We ran r2SCAN with semicore states on an O atom (bonded to 1 In and 3 Zn at 1.90 to 2.12 Å) in amorphous In-Zn oxide (In:Zn = 1:5) (defect-free, quenched sample 2) (remark: such values missed their lab check; a learned potential made the glass; the sign means little, as η is near 1) and found that its ¹⁷O quadrupole coupling constant (C_Q) is 2.44 MHz.
When the reaction [C4H10O3Si]H* + RuO4 → [C4H10O3Si]RuO3(OH)* at a full inhibitor layer of butyltrihydroxysilane (bound by Si(nBu)(OH)3 → SiC4H11O3* + H*; 2.8 per nm²), less one molecule per cell, on methylated amorphous SiO2 (a model of SiOCH), with 2.8 Si-CH3 and 1.4 OH per nm² (1.45 nm² cell, gas at 10 Pa) is calculated with transition-state theory on optB88-vdW//r2SCAN+rVV10 (remark: not checked against measurements; an unconfirmed saddle; one patch of a glass that a learned potential made; the slab may have a lower form; with estimated vibrations), the log10 k_fwd (k_fwd in s⁻¹, adsorbed reactant) at 250 °C is -0.9.